[LAK] Cr4TaTi (F-43m), Va_Ti (q = 0) center, supercell size: 24 atoms, reference: pure elements (remark: doubtful: it includes the strain energy of another functional's geometry): energy of formation = 5.28 eV
[PBEsol] La2Pt3PdSn2 (P3m1), (11-20) surface, 11.5 Å film: surface energy per unit area = 1.18 J/m²